PBEsol predicts that ordered Cd0.4Zn0.6Se0.8Te0.2 [Imm2] has a theoretical band gap of 0.51 eV.
HSE06 gives In4Bi3P [P-43m] a theoretical band gap of 0.00 eV.
HSE06 gives Ti3Bi2 [R-3m] a theoretical band gap of 0.00 eV.
revPBE0 predicts that hexagonal BaBr2 has a theoretical band gap of 5.81 eV.
PBEsol+D3(BJ) predicts that BaB2SnO6 [R-3] has a theoretical band gap of 3.84 eV.
HSE06 gives BaBe2PAs [I4mm] a theoretical band gap of 0.71 eV.
HSE06 gives Cd3Al2O6 [I4/mmm] (6 GPa) a theoretical band gap of 1.53 eV.
r²SCANh predicts that SrAg2Te2 [P-3m1] has a theoretical band gap of 1.88 eV.
rev-vdW-DF2 predicts that AgLaYAl [F-43m] (on the lattice of MgLaYAl) has a theoretical band gap of 0.00 eV.
PBEsol gives rutile SnO2 (uniaxially strained by +3.6% along [001]) a theoretical band gap of 0.60 eV. In the lab, unstrained SnO2 (tetragonal, P42/mnm) shows a band gap of 3.6 eV.
optB88-vdW gives Nb2VB4 [Immm] a theoretical band gap of 0.00 eV.
AK13 gives ordered Mg0.5Zn0.5S0.5Se0.5 [Pmm2] (0.5 GPa) a theoretical band gap of 3.80 eV.